{"compound": "Mo2C", "space_group": "Pbcn", "system": "dissolved Ni, rich limits set by the pure elements or spontaneous vacancies, ignoring other compounds", "method": "PBEsol on r2SCAN geometries", "remark": "not checked against measurements", "equilibrium activation energy of diffusion as an interstitial, from its most stable site (Mo-rich) [eV]": 3.52, "equilibrium activation energy of diffusion as an interstitial, from its most stable site (C-rich) [eV]": 3.82}
{"compound": "TiC", "space_group": "Fm-3m", "system": "Pt in solid solution, rich conditions defined by equilibrium with the elemental solids or by vacancy formation energies falling to zero, other intermetallic or compound phases disregarded", "method": "PBEsol on r2SCAN geometries", "remark": "not checked against measurements", "equilibrium activation energy of diffusion as an interstitial, from its most stable site (Ti-rich) [eV]": 6.68, "equilibrium activation energy of diffusion as an interstitial, from its most stable site (C-rich) [eV]": 7.35}